DFT results

* InAlPSb in P3m1, +2% biaxial strain parallel to (101̄0), zero out-of-plane strain: PW91 electronic density of states near the Fermi level (within about 0.2 eV) 0.077 states/eV per atom, elastic strain energy 8.616 meV atom⁻¹, average in-plane stress (tensile positive) 2.277 GPa